Calculated properties

PuRuSb (P6̄2m) / r2SCAN / band centre from the Fermi level (filled shells, Sb 5s) -10.06 eV / electrons per atom (filled shells, Sb 5p) 3.1 / band centre from the Fermi level (filled shells, Sb 5p) -3.59 eV
MnAmSe3 (Cmcm) / r2SCAN / band centre from the Fermi level (filled shells, Se 4p) -2.82 eV
RbK₂PuI₈ (P1̄) / r2SCAN+U / band centre from the Fermi level (filled shells, Pu 5f) -2.22 eV / electrons per atom (filled shells, I 5p) 5.3 / band centre from the Fermi level (filled shells, I 5p) -1.70 eV
CuGeAs₂ (I4̄2d) / r2SCAN / band centre from the Fermi level (filled shells, As 4s) -10.98 eV / electrons per atom (filled shells, As 4p) 3.6 / band centre from the Fermi level (filled shells, As 4p) -3.15 eV
La4SnCSb (Cmcm) / r2SCAN / band centre from the Fermi level (filled shells, Sb 5p) -2.59 eV
K2Ni2PuS4 (C2/m) / r2SCAN / band centre from the Fermi level (filled shells, Pu 5f) -1.08 eV / electrons per atom (filled shells, S 3p) 4.8 / band centre from the Fermi level (filled shells, S 3p) -3.69 eV
CaCu₂GaS₄ (I4̄2m) / r2SCAN / band centre from the Fermi level (filled shells, S 3p) -3.49 eV
rock-salt InAs (Fm-3m) / r2SCAN / band centre from the Fermi level (filled shells, As 4p) -2.61 eV
ZrVTe₄ (C2/m) / r2SCAN+rVV10 / band centre from the Fermi level (filled shells, Te 5p) -2.58 eV
Sr₂Ag₃InSb₄ (P4̄m2) / r2SCAN+rVV10 / band centre from the Fermi level (filled shells, Sb 5s) -9.71 eV / electrons per atom (filled shells, Sb 5p) 4.0 / band centre from the Fermi level (filled shells, Sb 5p) -3.20 eV
Y₈Ge₃AsTe₃ (R3̄m) / r2SCAN+rVV10 / band centre from the Fermi level (filled shells, As 4s) -11.00 eV / electrons per atom (filled shells, As 4p) 4.0 / band centre from the Fermi level (filled shells, As 4p) -2.91 eV / electrons per atom (filled shells, Te 5s) 1.6 / band centre from the Fermi level (filled shells, Te 5s) -12.23 eV / electrons per atom (filled shells, Te 5p) 4.6
EuFe₂P₂ (I4/mmm) / r2SCAN / band centre from the Fermi level (filled shells, P 3p) -4.11 eV
Ag2GaSe3 (Cc) / r2SCAN+rVV10 / band centre from the Fermi level (filled shells, Se 4p) -2.80 eV
CrSnSe3 (P21/m) / r2SCAN+rVV10 / band centre from the Fermi level (filled shells, Se 4p) -3.18 eV
La₄SnAsSe₂ (P2/m) / r2SCAN+rVV10 / band centre from the Fermi level (filled shells, Se 4p) -4.07 eV
Y8CAs3S3 (R-3m) / r2SCAN / band centre from the Fermi level (filled shells, As 4p) -3.10 eV / electrons per atom (filled shells, S 3p) 4.7 / band centre from the Fermi level (filled shells, S 3p) -5.18 eV
CsEuMgSe₃ (Cmcm) / r2SCAN+rVV10 / band centre from the Fermi level (filled shells, Se 4p) -1.54 eV
CsCe₂S₄ (Pnma) / r2SCAN+rVV10 / band centre from the Fermi level (filled shells, S 3p) -2.30 eV
La₈SnBi₃Te₄ (R3̄m) / r2SCAN+rVV10 / band centre from the Fermi level (filled shells, Te 5s) -12.06 eV / electrons per atom (filled shells, Te 5p) 4.4 / band centre from the Fermi level (filled shells, Te 5p) -3.84 eV
CsYbCoS3 (Cmcm) / r2SCAN+rVV10 / band centre from the Fermi level (filled shells, Co 3d) -2.67 eV / electrons per atom (filled shells, S 3p) 4.8 / band centre from the Fermi level (filled shells, S 3p) -2.57 eV
La₆GeAs₂Te₃ (C2/m) / r2SCAN+rVV10 / band centre from the Fermi level (filled shells, Te 5s) -11.85 eV / electrons per atom (filled shells, Te 5p) 4.4 / band centre from the Fermi level (filled shells, Te 5p) -3.58 eV
CuGa₂SeS₃ (P1) / r2SCAN / band centre from the Fermi level (filled shells, Se 4p) -2.57 eV / electrons per atom (filled shells, S 3p) 4.6 / band centre from the Fermi level (filled shells, S 3p) -2.87 eV
Y₂Cr₄Zn₃C₃ (C2/c) / r2SCAN / band centre from the Fermi level (filled shells, C 2p) -3.74 eV
TiTa₆C₃S₆ (C2/m) / r2SCAN / band centre from the Fermi level (filled shells, S 3p) -4.47 eV